DFT results

crystal	space group	system	functional	remark	result
Cs4FeO3	P-1	Au substituting for Fe, 1 in 4	RS-DDH	-	computed largest spacing between adjacent energy levels near the Fermi level 2.271 eV; computed HOMO-LUMO gap 2.271 eV; total spin moment per cell 11 μB; largest on-site spin moment 3.568 μB
tetragonal BaPtIn3	P4/nmm, No. 129	(100) surface plane, 9.6 Å thick	MACE-MPA-0 (machine-learned potential)	-	surface energy per unit area 0.6 J/m²
Au4CuSn3	P-6m2	neutral Cu-on-Sn antisite (site 1 of 2), 32-atom cell	rev-vdW-DF2	-	DOS within ~0.4 eV of EF 0.409 states/eV per atom
trigonal Cs2NaVI6	P-3m1, No. 164	-	DFT-r2SCAN	-	length of lattice vector a 8.227 Å; length of lattice vector c 7.388 Å
okayamalite (Ca2B2SiO7)	-	(100) surface plane, 7.1 Å thick	r²SCAN+D4	-	ionisation energy 6.1 eV
tetragonal Sc2MnAgC	P4/mmm, No. 123	neutral missing Ag atom (VAg), 30-site supercell, all Δμ = 0 relative to the elemental phases	WC	not the ground state; doubtful: it includes the strain energy of another functional's geometry	defect formation enthalpy ΔHf 2.1 eV
LiCaAs	P4/nmm	-	DFT-PBEsol	-	lowest Γ-point phonon frequency excluding acoustic modes (imaginary reported as negative) 108.1 1/cm
Ir6NiGa5	Immm	-	PET-OMat-S (machine-learned potential)	-	cell volume per atom 14 Å^3/atom
A15 V3Sn	Pm-3n	Ti substituting for V, 1 in 24	DFT-r2SCAN	-	length of lattice vector a 4.947 Å; average distance from the dopant site to its 14 nearest neighbors 2.901 Å; relative change in volume per atom 0.751 %
Zr10Si7	P-31m	neutral Zr vacancy (site 1 of 3), 34-atom cell	DFT-r2SCAN	-	average nearest-neighbor outward relaxation at the defect site 0.011 Å; maximum change in position of a host atom 0.189 Å
tetragonal Ti3IrRh2	P4/mmm, No. 123	-	DFT-r2SCAN	-	DOS within ~0.4 eV of EF 0.974 states/eV per atom
rhombohedral RhAl3S6	R-3, No. 148	(11-20) surface plane, 12.0 Å thick	mBEEF	doubtful: it includes the strain energy of another functional's geometry	surface energy per unit area 0.6 J/m²
In5SbP2S3	Pmm2	-	PET-OMat-S (machine-learned potential)	-	arithmetic mean of the Voigt and Reuss shear moduli 14.79 GPa; E_Hill 38.28 GPa; maximum zone-centre vibrational frequency of the computational cell 344.4 1/cm; mixing enthalpy with respect to Pmm2 In5Sb3S3 and Pmm2 In5P3S3 14.71 meV per atom; Voigt-Reuss-Hill Poisson ratio ν_VRH 0.294; speed of sound (longitudinal, polycrystalline) 3.407 km s⁻¹
monoclinic Ga6Al2P3As5	Pm, No. 6	neutral As on the Al site (AsAl) (site 1 of 2), 32 atoms per supercell	DFT-r2SCAN	-	average nearest-neighbor outward relaxation at the defect site 0.137 Å; maximum change in position of a host atom 0.265 Å
CaIrP	-	(100) film, about 8 Å thick (on the ordered crystal's own axes), with Sr for the outermost Ca	DFT-PBEsol	-	average nearest-neighbor distance 2.474 Å; geometric thickness (center to center of the outermost atoms) 6.814 Å; nearest-neighbour distance from a substitution site to the rest of the slab 2.923 Å
GeSc2Te4	I-4m2	(100) surface, 11.6 Å film	DFT-HSE06	-	computed band-gap energy 1.1 eV
trigonal Pt3Pd2Zn4	P-3m1, No. 164	(11-20) surface plane, 4.3 Å thick	DFT-HSE06	-	computed band-gap energy 0.0 eV
rhombohedral La2ZnCrO6	R-3, No. 148	(11-20) surface plane, 5.5 Å thick	DFT-r2SCAN	-	ionisation energy 4.6 eV
MgSn5Te6	C2/m	(010) surface, 6.6 Å film	PET-OMAD-S (machine-learned potential)	-	surface energy per unit area 0.5 J/m²
orthorhombic TiCo	Pnma, No. 62	(100) surface plane, 13.0 Å thick	optB88-vdW	-	E_vac − EF 3.1 eV
Sc5GeS5	-	(100) film, slab thickness of about 11 Å, surface indexed in the ordered cell	DFT-r2SCAN	-	E_vac − EF 3.6 eV
monoclinic Zr3Ta2C5	C2/m, No. 12	(100) surface plane, 18.7 Å thick	HSEsol	doubtful: it includes the strain energy of another functional's geometry	surface energy per unit area 4.6 J/m²
tetragonal MnGaSn	I4/mmm, No. 139	(001) surface plane, 18.3 Å thick	PBEsol+DMFT	-	computed band-gap energy 0.0 eV
tetragonal MgPtIn	I4mm, No. 107	(110) surface plane, 14.7 Å thick	DFT-r2SCAN	-	surface energy per unit area 0.8 J/m²
tetragonal Ni7GaAs2	I4/mmm, No. 139	P incorporated on the As sublattice (PAs), 1-in-10 replacement	MACE-MPA-0 (machine-learned potential)	-	substitution energy -0.9 eV
2H-copper aluminum oxide	P63/mmc, No. 194	Fe incorporated on the Cu sublattice (FeCu), 1-in-8 replacement	HLE17	-	total spin moment per cell 2.991 μB; largest on-site spin moment 2.977 μB
tetragonal Fe4Co3Pd	I41/amd, No. 141	(110) surface plane, 8.1 Å thick	EAM (force field)	-	surface energy per unit area 1.7 J/m²
WMoS4	Cmm2	sheet, 4 layers	optB88-vdW	-	CBM depth below vacuum 4.4 eV
rhombohedral Sn3Ge7Si6	R3m, No. 160	neutral Si on the Ge site (SiGe) (site 4 of 7), 48-site supercell, all Δμ = 0 relative to the elemental phases	DFT-PBEsol	doubtful: it relaxed to a cell whose proportions differ from the given one's by over 8%	defect formation enthalpy ΔHf 0.1 eV
HgZn7SeTe7	Pm	Sb substituting for Te (site 3 of 7), 1 in 14	SevenNet-0 (machine-learned potential)	-	substitution energy 0.7 eV
monoclinic ScAuOSe	P21, No. 4	neutral Se on the Au site (SeAu) (6-fold site), 32-site supercell, all Δμ = 0 relative to the elemental phases	DFT-r2SCAN	doubtful: it includes the strain energy of another functional's geometry	defect formation enthalpy ΔHf 0.5 eV
monoclinic NbMo4PtAl2	Pm, No. 6	-	PET-OMAD-S (machine-learned potential)	-	cell volume per atom 15 Å^3/atom